Simulation summary

- Tl2Ag(CO3)2 (C2/m): r2SCAN C–O nearest-neighbor distance 1.25 angstrom, Ag–O nearest-neighbor distance 2.15 angstrom, Tl–O nearest-neighbor distance 2.80 angstrom
- NiIrCuAl (F-43m): r2SCAN Ir–Cu nearest-neighbor distance 2.52 angstrom, Ni–Al nearest-neighbor distance 2.52 angstrom, Ni–Cu nearest-neighbor distance 2.52 angstrom
- triclinic C14H16CuN8O10 (P-1): r2SCAN+rVV10 Cu–N nearest-neighbor distance 1.95 angstrom
- orthorhombic HfZr2FeCu2Al3 (Amm2): r2SCAN Cu–Al nearest-neighbor distance 2.49 angstrom, Fe–Al nearest-neighbor distance 2.56 angstrom, Hf–Fe nearest-neighbor distance 2.61 angstrom, Zr–Fe nearest-neighbor distance 2.67 angstrom
- Fr5AmO6 (C2/m): r2SCAN Am–O nearest-neighbor distance 2.01 angstrom, Fr–O nearest-neighbor distance 2.94 angstrom
- GdI (R-3m): r2SCAN+rVV10 Gd–I nearest-neighbor distance 3.12 angstrom
- monoclinic La4CoRu (P2_1/c): r2SCAN La–Co nearest-neighbor distance 2.69 angstrom, La–Ru nearest-neighbor distance 2.83 angstrom
- triclinic C16H13NO (P-1): r2SCAN+rVV10 H–N nearest-neighbor distance 1.03 angstrom, C–H nearest-neighbor distance 1.08 angstrom, C–O nearest-neighbor distance 1.24 angstrom, closest C–C contact distance 1.36 angstrom
- hexagonal BaZn3Sb3 (P6_3/m): r2SCAN+rVV10 Zn–Sb nearest-neighbor distance 2.64 angstrom, Ba–Sb nearest-neighbor distance 3.54 angstrom
- monoclinic K2PdBr4Cl2 (C2/m): r2SCAN+rVV10 Pd–Cl nearest-neighbor distance 2.33 angstrom, Pd–Br nearest-neighbor distance 2.48 angstrom, K–Cl nearest-neighbor distance 3.18 angstrom
- cubic Sr3Pd4In4 (I-43m): r2SCAN Pd–In nearest-neighbor distance 2.59 angstrom, Sr–In nearest-neighbor distance 3.39 angstrom
- V2CrNi9 (P4/mmm): r2SCAN V–Ni nearest-neighbor distance 2.42 angstrom, closest Ni–Ni contact distance 2.47 angstrom, Cr–Ni nearest-neighbor distance 2.50 angstrom
- tetragonal HfPdPtZn (I-4m2): r2SCAN Hf–Pd nearest-neighbor distance 2.79 angstrom, Hf–Pt nearest-neighbor distance 2.79 angstrom, Pd–Zn nearest-neighbor distance 2.79 angstrom
- monoclinic C11H16BrN (P2_1): r2SCAN+rVV10 H–N nearest-neighbor distance 1.05 angstrom, C–H nearest-neighbor distance 1.08 angstrom, closest C–C contact distance 1.39 angstrom, H–Br nearest-neighbor distance 2.20 angstrom
- Rb3U2NpO9 (P-3m1): r2SCAN Np–O nearest-neighbor distance 2.16 angstrom, U–O nearest-neighbor distance 2.17 angstrom, Rb–O nearest-neighbor distance 3.06 angstrom
- KRhO2 (R-3m): r2SCAN Rh–O nearest-neighbor distance 2.08 angstrom, K–O nearest-neighbor distance 2.63 angstrom